Computed values

[G0W0@ωB97X-D3(BJ)//ωB97X-D3(BJ)] gaseous TeF2, name: tellurium difluoride (remark: not checked against measurements): ionization energy of occupied level 2, counted from the highest, degenerate levels grouped = 14.3 eV, ionization energy of occupied level 3, counted from the highest, degenerate levels grouped = 14.9 eV, ionization energy of occupied level 4, counted from the highest, degenerate levels grouped = 15.3 eV, ionization energy of occupied level 5, counted from the highest, degenerate levels grouped = 16.0 eV, ionization energy of occupied level 6, counted from the highest, degenerate levels grouped = 16.8 eV, ionization energy of occupied level 7, counted from the highest, degenerate levels grouped = 21.4 eV
[G0W0@ωB97X-D3(BJ)//ωB97X-D3(BJ)] gaseous AlF3(NCMe), name: (acetonitrile)trifluoroaluminium (remark: not checked against measurements): ionization energy of occupied level 2, counted from the highest, degenerate levels grouped = 13.9 eV, ionization energy of occupied level 3, counted from the highest, degenerate levels grouped = 14.3 eV, ionization energy of occupied level 4, counted from the highest, degenerate levels grouped = 15.0 eV, ionization energy of occupied level 5, counted from the highest, degenerate levels grouped = 15.3 eV, ionization energy of occupied level 6, counted from the highest, degenerate levels grouped = 16.1 eV, ionization energy of occupied level 7, counted from the highest, degenerate levels grouped = 17.9 eV